Calculated properties

amorphous-phase InGaZnO4, In atom (bonded to 5 O; to 6 O without the defect; 2.57 Å from the defect) at an O vacancy (charge 0; the missing O was bonded to 3 In and 1 Ga; nearest metals Ga at 1.8 Å, In at 2.0 Å, In at 2.3 Å, In at 2.6 Å and Ga at 3.6 Å) by HSE06 on r2SCAN geometries (remark: such values missed their lab check, which had only other elements; a learned potential made the glass; it may ionize in a larger cell; the sign means little, as η is near 1) -> ¹¹⁵In C_Q -187 MHz
a-HfO2 (6.7 OH/nm²), reaction O-H* + Hf(NMe2)4 → O-Hf(NMe2)3* + HNMe2 (Hf(NMe2)4 = tetrakis(dimethylamido)hafnium) at a full inhibitor layer of methanethiol (bound by MeSH + OH* → CH3S* + H2O; 3.3 per nm²), less one molecule per cell,, 1.19 nm² cell, gas at 10 Pa by transition-state theory on optB88-vdW//r2SCAN+rVV10 (remark: not checked against measurements; one patch of a glass that a learned potential made; with estimated vibrations) -> log10(net TOF / s⁻¹) at 150 °C, without competing reactions 4.1, log10(net TOF / s⁻¹) at 250 °C, without competing reactions 4.1, log10(net TOF / s⁻¹) at 350 °C, without competing reactions 4.0
an isolated pair of neutral H and Ag atoms, lowest electronic state found, spin-unrestricted by scalar-relativistic r2SCAN -> ⟨S²⟩ value at R = 1.2 Å 0.00, ⟨S²⟩ value at R = 1.3 Å 0.00
4H-SiC (P63mc) with N on 2.78% of the Si sites (1.3×10²¹ cm⁻³), periodic array of neutral dopants, site beside 4 C (quasi-cubic), at the undoped r2SCAN lattice, site symmetry m, no spin-orbit coupling by HSE06 on r2SCAN geometries (remark: not checked against measurements; another form is close in energy, and other methods may prefer it) -> calculated energy gap between the highest occupied and lowest unoccupied bands of the doped cell on the k-point mesh 1.141 eV